Calculated properties

## V$_4$Pt (Fmmm), at 12 gigapascals
PBEsol results
Debye temperature from elastic constants: 356.0 K

## KAlBiH (P3m1)
r2SCAN results
Debye temperature from elastic constants: 218.7 K

## MgCo2Sn (P4/mmm)
PBEsol results
Debye temperature from elastic constants: 428.2 K

## EuI$_3$O$_9$ (P2$_1$/c)
r2SCAN results
Debye temperature from elastic constants: 277.4 K

## Ag$_2$AuAl (P4/mmm)
r2SCAN results
Debye temperature from elastic constants: 220.4 K

## CaMgV2O7 (C2)
HSE06 results
Debye temperature from elastic constants: 406.2 K

## ZrTaNb (P3m1)
PBEsol results
Debye temperature from elastic constants: 235.2 K

## Sr$_3$As$_2$ (R$\bar{3}$c)
PET-OMat-S (machine-learned potential) results
Debye temperature from elastic constants: 196.8 K

## ordered Sn$_{0.5}$Ge$_{0.2}$Si$_{0.3}$ (Imm2)
MACE-MPA-0 (machine-learned potential) results
Debye temperature from elastic constants: 210.4 K

## Pt$_3$Cu$_3$Ga$_2$ (Pmmm), using the Ag$_3$Cu$_3$Ga$_2$ cell parameters
HSE06 results
Debye temperature from elastic constants: 237.9 K

## InAl3P3Sb (Pmm2)
PET-MAD-S 1.6 (machine-learned potential) results
Debye temperature from elastic constants: 363.4 K

## Fe$_5$Sn$_2$Si (Cmmm)
PET-OMat-S (machine-learned potential) results
remark: not the ground state
Debye temperature from elastic constants: 309.0 K

## GaAl2P3 (P3m1)
PBEsol results
Debye temperature from elastic constants: 490.2 K

## Hf$_2$TiSi$_2$ (C2/m)
r2SCAN results
Debye temperature from elastic constants: 391.1 K

## Pt3Rh2Al (Cmmm)
PBEsol results
Debye temperature from elastic constants: 348.8 K

## TiFeGa (I4mm), on the lattice of VFeGa
PBEsol results
Debye temperature from elastic constants: 442.1 K